{"compound": "diamond cubic Si", "space_group": "Fd-3m", "system": "Au on Si's site next to Ga on Si's site, charge -2, atom: Au with 3 Si at 2.36 Å and 1 Ga at 2.61 Å, part of the defect", "method": "PBEsol ΔSCF on r²SCAN geometries", "remark": "such values missed their lab check, which had only other elements; the reference defect: the ground state's spin is unsure; one k-point can split like atoms by about 0.3 eV; the frozen core may make Au's shifts too large; less sure, as charge may have moved towards the hole", "Au 4f core-level shift with respect to Au_Si in the -1 charge state [eV]": -0.58}